DFT results

| Compound | System | Functional | Remark | Result |
|---|---|---|---|---|
| TiN/o-HfO2/TiN stack in short circuit ((001)-oriented Pca2_1 film, Ti-terminated (111) electrodes) | 10 cation planes thick, rock-salt TiN strained to fit the film, abrupt single-domain model, polarization counted from cubic fluorite | RPBE on r2SCAN+rVV10 geometries | the same calculation in r2SCAN+rVV10 missed its lab check; includes any change in the interface's bonding | change in the electron barrier on polarization switching (pointing away from the electrode minus toward it) -0.09 eV |
| Pt(111)/wz-Al0.67Sc0.33N(0001)/Pt(111) heterostructure under short-circuit conditions | 8 cation planes thick, ordered alloy with zigzag chains of the rarer cation, fcc Pt strained to fit the film, abrupt single-domain model, with Ru in place of the metal of the electrode's first plane at its top interface, at the bottom electrode | RPBE on r2SCAN+rVV10 geometries | the same calculation in r2SCAN+rVV10 missed its lab check; an electrode reconstructed; includes any change in the interface's bonding | change in the electron barrier on polarization switching (pointing away from the electrode minus toward it) -0.40 eV |
| CoSi2(001)/Pca2_1-Hf0.5Zr0.5O2(001)/CoSi2(001) junction in short circuit with Si termination of both electrodes | 8 cation planes thick, ordered alloy, fluorite-type CoSi2 strained to fit the film, abrupt single-domain model, polarization counted from cubic fluorite | r2SCAN+rVV10 | this method missed its lab check; the electrode is strained by up to 5.1%; includes any change in the interface's bonding | change in the electron barrier on polarization switching (pointing away from the electrode minus toward it) 0.04 eV; effective screening length 0.003 Å |
| a shorted capacitor of wurtzite AlN (0001) between Pt(111) electrodes | 8 cation planes thick, fcc Pt strained to fit the film, abrupt single-domain model, with 1/3 N removed for each outermost cation at its top interface, at the top electrode | RPBE on r2SCAN+rVV10 geometries | the same calculation in r2SCAN+rVV10 missed its lab check; an electrode reconstructed; includes any change in the interface's bonding | change in the electron barrier on polarization switching (pointing away from the electrode minus toward it) 1.35 eV |
| short-circuited TiN(111)/Al0.67Sc0.33N(0001)/TiN(111) capacitor with a wurtzite film and Ti-terminated electrodes | 8 cation planes thick, ordered alloy with zigzag chains of the rarer cation, rock-salt TiN strained to fit the film, abrupt single-domain model, with 1/3 N removed and 1/3 O added for each outermost cation at its top interface, at the top electrode | PBEsol with a finer k-mesh on r2SCAN+rVV10 geometries | the same calculation in r2SCAN+rVV10 missed its lab check; the electrode is strained by up to 5.6%; a band edge may be pinned at the Fermi level; includes any change in the interface's bonding | change in the electron barrier on polarization switching (pointing away from the electrode minus toward it) -0.40 eV |
| orthorhombic (Pca2_1) Hf0.5Zr0.5O2(001) ferroelectric capacitor with Mo(110) electrodes at zero bias | 8 cation planes thick, ordered alloy, bcc Mo strained to fit the film, abrupt single-domain model, polarization counted from cubic fluorite, with 1/2 O added for each outermost cation at its top interface, at the bottom electrode | TASK on r2SCAN+rVV10 geometries | the same calculation in r2SCAN+rVV10 missed its lab check; includes any change in the interface's bonding | change in the electron barrier on polarization switching (pointing away from the electrode minus toward it) 0.07 eV |
| ferroelectric t-PbTiO3(001) (P4mm) between (001)-oriented copper plates with no voltage across them | 17 cation planes thick, ending in TiO2, fcc Cu strained to fit the film, abrupt single-domain model | RPBE on r2SCAN+rVV10 geometries | the same calculation in r2SCAN+rVV10 missed its lab check; the electrode is strained by up to 8.7%; carriers spilled into the film in r2SCAN+rVV10, so barriers and fields reflect a pinned band edge, not the interface; includes any change in the interface's bonding | change in the electron barrier on polarization switching (pointing away from the electrode minus toward it) 0.92 eV |
| W(111)/wz-Al0.86B0.14N(0001)/W(111) heterostructure under short-circuit conditions | 8 cation planes thick, ordered alloy with zigzag chains of the rarer cation, bcc W strained to fit the film, abrupt single-domain model | r2SCAN+rVV10 | this method missed its lab check; includes any change in the interface's bonding | change in the electron barrier on polarization switching (pointing away from the electrode minus toward it) 0.74 eV; effective screening length 0.024 Å |
| TiN/o-Hf0.5Zr0.5O2/TiN stack in short circuit ((001)-oriented Pca2_1 film, Ti-terminated (111) electrodes) | 8 cation planes thick, ordered alloy, rock-salt TiN strained to fit the film, abrupt single-domain model, polarization counted from cubic fluorite, with Hf in place of all the outermost cations at its top interface, at the top electrode | LDA on r2SCAN+rVV10 geometries | the same calculation in r2SCAN+rVV10 missed its lab check; includes any change in the interface's bonding | change in the electron barrier on polarization switching (pointing away from the electrode minus toward it) -0.18 eV |
| short-circuited WSi2(110)/ZrO2(001)/WSi2(110) capacitor with a ferroelectric Pca2_1 film | 8 cation planes thick, tetragonal WSi2 strained to fit the film, abrupt single-domain model, polarization counted from cubic fluorite | PBEsol on r2SCAN+rVV10 geometries | the same calculation in r2SCAN+rVV10 missed its lab check; the electrode is strained by up to 7.2%; includes any change in the interface's bonding | change in the electron barrier on polarization switching (pointing away from the electrode minus toward it) -1.00 eV |
| Mo(110)/wz-Al0.67Sc0.33N(0001)/Mo(110) heterostructure under short-circuit conditions | 8 cation planes thick, ordered alloy with zigzag chains of the rarer cation, bcc Mo strained to fit the film, abrupt single-domain model, with 1/3 N removed and 1/3 O added for each outermost cation at its top interface, at the top electrode | PBEsol with a finer k-mesh on r2SCAN+rVV10 geometries | the same calculation in r2SCAN+rVV10 missed its lab check; includes any change in the interface's bonding | change in the electron barrier on polarization switching (pointing away from the electrode minus toward it) 0.19 eV |
| shorted MFM capacitor with a Pca21 Hf0.5Zr0.5O2(001) ferroelectric layer and SrVO3(001) electrodes (VO2 termination) | 8 cation planes thick, ordered alloy, cubic perovskite SrVO3 strained to fit the film, abrupt single-domain model, polarization counted from cubic fluorite | LDA on r2SCAN+rVV10 geometries | the same calculation in r2SCAN+rVV10 missed its lab check; the electrode is strained by up to 6.8%; an electrode reconstructed; sensitive to spin; includes any change in the interface's bonding | change in the electron barrier on polarization switching (pointing away from the electrode minus toward it) -0.35 eV |
| short-circuited TaC(111)/ZnO(0001)/TaC(111) capacitor with a wurtzite film and Ta-terminated electrodes | 8 cation planes thick, rock-salt TaC strained to fit the film, single domain | LDA on r2SCAN+rVV10 geometries | the same calculation in r2SCAN+rVV10 missed its lab check; an interface reacted; sensitive to the k-mesh; carriers spilled into the film in r2SCAN+rVV10, so barriers and fields reflect a pinned band edge, not the interface; includes any change in the interface's bonding | change in the electron barrier on polarization switching (pointing away from the electrode minus toward it) -0.74 eV |
| VN/o-HfO2/VN stack in short circuit ((001)-oriented Pca2_1 film, V-terminated (111) electrodes) | 8 cation planes thick, rock-salt VN strained to fit the film, abrupt single-domain model, polarization counted from cubic fluorite | RPBE on r2SCAN+rVV10 geometries | the same calculation in r2SCAN+rVV10 missed its lab check; includes any change in the interface's bonding | change in the electron barrier on polarization switching (pointing away from the electrode minus toward it) -0.49 eV |
| (0001)-oriented wurtzite-type AlN between Ru(0001) electrodes at zero bias | 8 cation planes thick, hcp Ru strained to fit the film, abrupt single-domain model, with 1/3 H added for each outermost cation at its top interface, at the top electrode | PBEsol with a finer k-mesh on r2SCAN+rVV10 geometries | the same calculation in r2SCAN+rVV10 missed its lab check; sensitive to the k-mesh; includes any change in the interface's bonding | change in the electron barrier on polarization switching (pointing away from the electrode minus toward it) -0.01 eV |
| ferroelectric t-PbZr0.5Ti0.5O3(001) (P4mm) between (001)-oriented aluminum plates with no voltage across them | 16 cation planes thick, ending in (Zr,Ti)O2 below and PbO above, ordered alloy, fcc Al strained to fit the film, abrupt single-domain model, at the top electrode | LDA on r2SCAN+rVV10 geometries | the same calculation in r2SCAN+rVV10 missed its lab check; an electrode reconstructed; carriers spilled into the film in r2SCAN+rVV10, so barriers and fields reflect a pinned band edge, not the interface; includes any change in the interface's bonding | change in the electron barrier on polarization switching (pointing away from the electrode minus toward it) 0.34 eV |